Within the study of a defect (r2SCAN, against HSE06's band edges), a phosphorus atom occupying a sulfur lattice site in BeAgNaSiS4 (space group I-4, #82) is found to have a defect's formation energy in mid-gap, under the growth that favours it of 1.66 eV.
Within r2SCAN meta-GGA, NiIr (space group I41/amd) (remark: the magnetic order is undecided) is found to have a largest atomic moment of 0.22 μB, a magnetisation of 0.00 T, a size of the spin polarisation at Fermi level of 0.00 % and a lead of parallel spins over the best other order of -1 meV per magnetic atom.
Within r2SCAN+rVV10, Cd2Si2SbAs3 (space group Pc) is found to have a volume of 25.1 Å³/atom.
Within r2SCAN+rVV10, Hf6BaN8 (space group P2/m, #10) is found to have a surface energy of the lowest termination of the easiest face of 0.68 J/m² and a work function of the lowest termination of the easiest face of 2.15 eV.
Ca3Sc8In3S16 (space group R-3m) was studied in r2SCAN meta-GGA, where its shear modulus equals 31 GPa and its Young's modulus equals 78 GPa.
Within r2SCAN+rVV10, a neutral vacant selenium site in PbSr3Se4 (space group I4/mmm, #139) (Se-rich conditions) is found to have a formation energy of 4.04 eV.
SnB2O5 (space group P21/c) was studied in HSE06 hybrid DFT, where its theoretical least direct gap equals 3.82 eV.
Within r2SCAN meta-GGA, the (100) surface of Zn7GeS8H8Cl8 (space group P1, #1) (remark: perhaps lowered by a distortion) is found to have a surface energy of 0.21 J/m2.
The (210) surface of PdMgSr (space group Pnma, #62) was studied in r2SCAN meta-GGA, where its surface energy equals 0.71 J/m2.
Within r2SCAN meta-GGA, Ta3C2 (space group R-3c, #167) is found to have a resistivity times mean free path of 13.2 10⁻¹⁶ Ω m², a resistivity times mean free path, along the best axis of 8.7 10⁻¹⁶ Ω m², a resistivity times mean free path, along the worst axis of 17.9 10⁻¹⁶ Ω m² and a spin polarisation of the current, negative for the minority spin of 0.00 %.
Within HSE06 hybrid DFT, Sn2GeSi (space group I-42d, #122) is found to have a formation energy of 0.09 eV/atom.
Sn3Ga8O16 (space group P-3m1, #164) was studied in HSE06 hybrid DFT, where its theoretical least direct gap equals 2.93 eV.